{"formula": "amorphous-like RuO2 layer on Ru(0001) with 3.8 surface OH per nm² (modelling Ru's native oxide)", "case": "HfCl4 adsorbed on a full inhibitor layer of pyridine (bound by pyridine → pyridine*; 1.9 per nm²), 1.57 nm² cell", "xc": "r2SCAN+rVV10", "remark": "one patch of a glass that a learned potential made; the reference layer relaxed to a lower form", "closest Cl···H contact, Cl of the molecule to H of the surface [Å]": 2.06, "closest Hf···O contact, Hf of the molecule to O of the surface [Å]": 2.06, "Δz of the precursor's Hf from the undisturbed layer's top heavy atom, positive above it [Å]": -2.4, "net QTAIM (Bader) charge of the adsorbed species [e]": -0.11}
{"formula": "amorphous Al2O3 surface with an OH density of 7.2 nm⁻²", "case": "MoCl5 adsorbed on a full inhibitor layer of FC6H4NH2 (bound by FC6H4NH2 + OH* → C6H5NF* + H2O; 3.6 per nm²), less one molecule per cell,, 1.11 nm² cell", "xc": "r2SCAN+rVV10", "remark": "one patch of a glass that a learned potential made; the slab has a lower form", "closest Cl···H contact, Cl of the molecule to H of the surface [Å]": 2.39, "nearest-neighbour distance from the molecule's Mo to inhibitor N [Å]": 2.37, "closest Cl···Al contact, Cl of the molecule to Al of the surface [Å]": 2.38, "Δz of the precursor's Mo from the undisturbed layer's top heavy atom, positive above it [Å]": -2.3, "net QTAIM (Bader) charge of the adsorbed species [e]": -0.98}
{"formula": "amorphous SiO2 surface with an OH density of 4.1 nm⁻²", "case": "HfCl4 adsorbed on a full inhibitor layer of (tert-butyl)(dimethylamino)dimethylsilane (bound by SiMe2(tBu)(NMe2) + H* → SiC6H15* + C2H7N; 2.1 per nm²), less one molecule per cell,, 1.45 nm² cell", "xc": "r2SCAN+rVV10", "remark": "one patch of a glass that a learned potential made; the slab has a lower form", "closest Cl···H contact, Cl of the molecule to H of the surface [Å]": 2.25, "closest Hf···O contact, Hf of the molecule to O of the surface [Å]": 2.36, "Δz of the precursor's Hf from the undisturbed layer's top heavy atom, positive above it [Å]": -2.6, "net QTAIM (Bader) charge of the adsorbed species [e]": -0.03}
{"formula": "amorphous Si3N4 with 4.3 NH2 and 4.3 NH per 100 Å² of surface", "case": "MoCl5 adsorbed on a full inhibitor layer of phenol (bound by phenol → C6H5O* + H*; 1.7 per nm²), 1.16 nm² cell", "xc": "r2SCAN+rVV10", "remark": "one patch of a glass that a learned potential made; the slab has a lower form", "closest Cl···H contact, Cl of the molecule to H of the surface [Å]": 2.43, "closest Mo···N contact, Mo of the molecule to N of the surface [Å]": 2.33, "Δz of the precursor's Mo from the undisturbed layer's top heavy atom, positive above it [Å]": -2.0, "net QTAIM (Bader) charge of the adsorbed species [e]": -0.31}